Calculated properties

## copper sulphate (I$\bar{4}$)
rMS-RPBEl results
remark: doubtful: it relaxed to a cell whose proportions differ from the given one's by over 8%
E$_{form}$: -0.95 eV per atom
lab value: CuSO4 (Pnma): formation enthalpy -184 kcal/mol (298 K, anhydrous crystalline)

## Fe1 Ru2 V5 (I4/mmm)
MACE-MPA-0 (machine-learned potential) results
elastic tensor component C$_{44}$: 94.40 GPa
Poisson's ratio (Voigt–Reuss–Hill average): 0.328
aggregate compressional wave velocity V$_{P}$: 6.816 km/s
isotropic aggregate V$_{S}$: 3.446 km/s
θ$_{D}$ from elastic constants: 487.7 K

## massicot (lead monoxide), +2% strain applied along the [010] axis
r2SCAN+rVV10 results
optical transition energy (median): 5.303 eV
E$_{strained}$ − E$_{unstrained}$: 0.635 meV/atom
uniaxial stress (tension positive): 0.752 GPa

## antimony selenobromide (P3m1), ordered, space group P3m1, 25% unlike pairs
HSE06+D3(BJ) results
D(E) averaged from about 0.4 eV below to about 0.4 eV above E$_{F}$: 0.304 states/eV per atom

## Hg3 S2 Se4 Zn3 (Cm)
MACE-MPA-0 (machine-learned potential) results
bulk modulus K: 50 GPa

## TiV3Mo8 (P-4m2)
r²SCAN results
E$_{form}$: 0.26 eV per atom

## Fe1 Ni3 Pd1 Re3 (P4mm), in the Co$_{3}$FePdNi$_{3}$ lattice
r²SCAN results
magnetic moment per atom: 0.44 Bohr magnetons per atom

## carbon oxysulfide (R3m)
rVV10 results
elastic tensor component C$_{13}$: 1.80 GPa
elastic tensor component C$_{33}$: 38.36 GPa
elastic tensor component C$_{44}$: 2.62 GPa
Poisson's ratio (Voigt–Reuss–Hill average): 0.286